Calculated properties

[r2SCAN+rVV10] freestanding Hf₀.₅Zr₀.₅O₂ membrane with (111) faces and 5 cation layers, derived from the centrosymmetric Pbcn polymorph, 2 O replaced (2 F for each) per 48 Å² surface cell per side, layer-by-layer Hf/Zr ordering, indices of the 4.9 × 5.7 × 5.2 Å bulk cell (remark: not checked against measurements; the k-mesh can miss a band edge): ionisation energy (face with the higher vacuum level) = 9.02 eV, ionisation energy (face with the lower vacuum level) = 8.96 eV, electron affinity (face with the higher vacuum level) = 3.96 eV, electron affinity (face with the lower vacuum level) = 3.90 eV, calculated band gap (counting any surface states) = 5.1 eV
[BEEF-vdW on rev-vdW-DF2 geometries] bare (11̄02) surface of α-Al₂O₃, ordered monolayer of the sulfonic acid C10H5F17O3S (R-SO3H → RSO3* + H*, R = 1H,1H,2H,2H-perfluorodecyl, H* on a surface anion), packing density 3.08 molecules/nm², 3 per supercell (remark: this kind of calculation missed its lab check; such changes were mostly too negative): change in work function on coating (the step in the vacuum level, with no band bending) = 0.70 eV